DFT results

When Si_As in Al₂SbAs (P4̄m2) (ordered phase of the alloy) is calculated with r2SCAN+rVV10, the unpaired electron number in the q = 0 state is 1, the unpaired electron number in the q = -1 state is 0.0 and the m_loc(Si), q = 0, PAW-sphere projection is 0.03 Bohr magnetons.